Computed values

ZrSn$_2$Se$_6$ [R$\bar{3}$, rhombohedral]
functional: mBEEF
remark: doubtful: it includes the strain energy of another functional's geometry
formation energy: -0.59 eV per atom

Ta2HfW5 [P-4m2]
functional: r²SCAN
formation energy: 0.00 eV per atom

BaSrPb$_2$O$_6$ [Imm2, orthorhombic]
functional: LDA
formation energy: -2.10 eV per atom

Cs2PbS2O8 [R-3m]
functional: GGA-PBEsol
formation energy: -1.76 eV per atom

Ga5P3AsSb [R3m]
functional: r²SCAN+rVV10
formation energy: -0.38 eV per atom

Sr$_2$HgP$_2$ [I4/mmm, tetragonal]
functional: GGA-PBEsol
formation energy: -0.82 eV per atom

TiCo$_4$Al$_3$ [I4/mmm, tetragonal]
functional: GGA-PBEsol
formation energy: -0.62 eV per atom

Ag$_3$In$_3$TeSe$_5$ [Cm, monoclinic]
functional: LDA
formation energy: -0.30 eV per atom

Zn$_2$SnGe$_2$O$_8$ [C2/m, monoclinic]
functional: r²SCAN+D3(BJ)-ATM
remark: doubtful: it includes the strain energy of another functional's geometry
formation energy: -1.73 eV per atom

TaWSe3Te [P3m1]
functional: LDA
formation energy: -0.55 eV per atom

MoTiSiGe$_3$ [C2, monoclinic]
functional: PET-OMAD-S (machine-learned potential)
formation energy: -0.42 eV per atom

HfTi$_2$SiO$_8$ [Imm2, orthorhombic]
functional: HSE06
formation energy: -3.16 eV per atom

ScZn3 [P63/mmc]
functional: HSE06
remark: doubtful: it includes the strain energy of another functional's geometry
formation energy: -0.30 eV per atom

Ga$_3$BiSe$_4$Te$_2$ [Cm, monoclinic]
functional: HSE06
remark: doubtful: it includes the strain energy of another functional's geometry
formation energy: -0.43 eV per atom

NbIrSi [F$\bar{4}$3m, cubic]
functional: r²SCAN
formation energy: -0.86 eV per atom

Cu2Au [Cmcm]
functional: HSE06
remark: doubtful: it includes the strain energy of another functional's geometry
formation energy: -0.05 eV per atom